Calculations on LaMg10Ag2 (space group Fmmm) with r²SCAN yield a hyperbolic bandwidth of 0.00 eV and a mean imaginary part of the interband dielectric function from 800 to 2500 nm of 54.

With r²SCAN, we obtain for Ca2Pd5Pt5 (space group Pmmm) a hyperbolic bandwidth of 0.00 eV and a mean imaginary part of the interband dielectric function from 800 to 2500 nm of 43.

With r²SCAN, we obtain for Nb3Rh3Pd2 (space group Pmmm) a hyperbolic bandwidth of 0.00 eV and a mean imaginary part of the interband dielectric function from 800 to 2500 nm of 57.

With r²SCAN, we obtain for RhPdZnGa (space group P4mm) a hyperbolic bandwidth of 0.00 eV and a mean imaginary part of the interband dielectric function from 800 to 2500 nm of 23.

With r²SCAN, we obtain for Sc3P2S (space group Immm) a hyperbolic bandwidth of 0.00 eV and a mean imaginary part of the interband dielectric function from 800 to 2500 nm of 1.6.

With r2SCAN+rVV10, we obtain for Ca2RhAl (space group R3m) a hyperbolic bandwidth of 0.00 eV and a mean imaginary part of the interband dielectric function from 800 to 2500 nm of 17.

Calculations on Sr2AuGa (space group P2_1/m) with r²SCAN yield a hyperbolic bandwidth of 0.00 eV and a mean imaginary part of the interband dielectric function from 800 to 2500 nm of 30.

With r²SCAN, we obtain for SrAuSn (space group P-6m2) a hyperbolic bandwidth of 0.20 eV and a mean imaginary part of the interband dielectric function from 800 to 2500 nm of 11.

With r²SCAN, we obtain for YAu6Ga2 (space group C2/m) a hyperbolic bandwidth of 0.00 eV and a mean imaginary part of the interband dielectric function from 800 to 2500 nm of 47.

Calculations on Ca2Cu3AgSn4 (space group P-4m2) with r²SCAN yield a hyperbolic bandwidth of 0.00 eV and a mean imaginary part of the interband dielectric function from 800 to 2500 nm of 27.

With r²SCAN, we obtain for Pd5Sn7 (space group I4mm) a hyperbolic bandwidth of 0.00 eV and a mean imaginary part of the interband dielectric function from 800 to 2500 nm of 56.

Calculations on In5GaSn (space group Imma) with r²SCAN yield a hyperbolic bandwidth of 0.00 eV and a mean imaginary part of the interband dielectric function from 800 to 2500 nm of 106.

Calculations on BaSc4S6 (space group Cmcm) with r²SCAN yield a hyperbolic bandwidth of 0.35 eV and a mean imaginary part of the interband dielectric function from 800 to 2500 nm of 7.4.

Calculations on CaZn (space group Pnma) with r²SCAN yield a hyperbolic bandwidth of 0.00 eV and a mean imaginary part of the interband dielectric function from 800 to 2500 nm of 31.

Calculations on RbPtPb (space group C2/m) with r²SCAN yield a hyperbolic bandwidth of 1.47 eV and a mean imaginary part of the interband dielectric function from 800 to 2500 nm of 20.

With r²SCAN, we obtain for Mg3Zr2 (space group R-3m) a hyperbolic bandwidth of 0.00 eV and a mean imaginary part of the interband dielectric function from 800 to 2500 nm of 71.

Calculations on La3Ni2Ag4 (space group C2/m) with r²SCAN yield a hyperbolic bandwidth of 0.00 eV and a mean imaginary part of the interband dielectric function from 800 to 2500 nm of 37.

Calculations on ordered Mg0.5Zn0.5Ga7 (space group Cmmm) with r²SCAN yield a hyperbolic bandwidth of 0.00 eV and a mean imaginary part of the interband dielectric function from 800 to 2500 nm of 112.

Calculations on TaAu3 (space group P-6m2) with r²SCAN yield a hyperbolic bandwidth of 0.00 eV and a mean imaginary part of the interband dielectric function from 800 to 2500 nm of 40.

With r²SCAN, we obtain for SrPd3Zn9 (space group C2/m) a hyperbolic bandwidth of 0.00 eV and a mean imaginary part of the interband dielectric function from 800 to 2500 nm of 58.

Calculations on RhInSn3 (space group C2/m) with r²SCAN yield a hyperbolic bandwidth of 0.00 eV and a mean imaginary part of the interband dielectric function from 800 to 2500 nm of 45.

With r²SCAN, we obtain for ordered NiIn0.5Ga2.5 (space group Immm) a hyperbolic bandwidth of 0.00 eV and a mean imaginary part of the interband dielectric function from 800 to 2500 nm of 51.

Calculations on Ca2PtIn6 (space group P-3m1) with r²SCAN yield a hyperbolic bandwidth of 0.00 eV and a mean imaginary part of the interband dielectric function from 800 to 2500 nm of 52.

With r²SCAN, we obtain for InHfS2 (space group R-3m) a hyperbolic bandwidth of 1.12 eV and a mean imaginary part of the interband dielectric function from 800 to 2500 nm of 14.